Computed values

Task: estimate the r2SCAN+rVV10 result for monoclinic Cs$_2$PbC$_{14}$Bi$_6$ (Pm, No. 6).
Answer: volume 23.2 Å³/atom

Q: What does r2SCAN+U give for Ti3W2O10 (P21/c)?
A: The volume is 10.9 Å³/atom.